DFT results

ZrSnO4 in I41/a by r2SCAN+rVV10 → formation energy per atom -2.8 eV per atom
Ni8Zn in No. 162 by r2SCAN+rVV10 → largest local moment 0.70 μB, magnetization 0.60 T, magnitude of the spin polarization at the Fermi level 70 %, energy of the lowest non-ferromagnetic order relative to the ferromagnetic state 23 meV per magnetic atom